Simulation summary

1. ZnAu5Pd2 (Pbam), Li_Au center (site 2 of 3), Li doping level: 10%: HSE06 hybrid DFT density of electronic states g(E) within roughly 0.4 eV on either side of the Fermi level 0.204 states/eV per atom
2. W3MoGe2Si6 (C2/m), As substituting for Si (next to 3 Mo, 5 Si and 2 W), 1 in 18: DFT (PBEsol) density of electronic states g(E) within roughly 0.4 eV on either side of the Fermi level 0.181 states/eV per atom
3. AlFe2 (I4_1/amd): GAM density of electronic states g(E) within roughly 0.4 eV on either side of the Fermi level 0.699 states/eV per atom, electron spin polarization in an energy window around EF -53.39 %, highest spin moment of any atom 2.592 μ_B
4. Al3Ir (P6_3/mmc), Cd_Ir center, Cd doping level: 25%: HISS (remark: doubtful: the cells may differ in a second way, such as a distortion that only some of them made, so their differences needn't come from the stated change) density of electronic states g(E) within roughly 0.4 eV on either side of the Fermi level 0.197 states/eV per atom
5. Pd2LaMg2 (I4/mmm), Ce_La center, on 1 of 5 sublattice sites: DFT (PBEsol) density of electronic states g(E) within roughly 0.4 eV on either side of the Fermi level 1.043 states/eV per atom
6. RuTi2B2 (P4/mbm), Ru_Ti^0 center, calculated in a cell of 30 atoms: HSE06 hybrid DFT density of electronic states g(E) within roughly 0.4 eV on either side of the Fermi level 0.251 states/eV per atom
7. titanium(II) sulfide (P-6m2): DFT-LDA density of electronic states g(E) within roughly 0.4 eV on either side of the Fermi level 0.376 states/eV per atom
8. Pd3Zr (I4/mmm), Zr_Pd^0 center (site 2 of 2), calculated in a cell of 32 atoms: r2SCAN meta-GGA density of electronic states g(E) within roughly 0.4 eV on either side of the Fermi level 0.419 states/eV per atom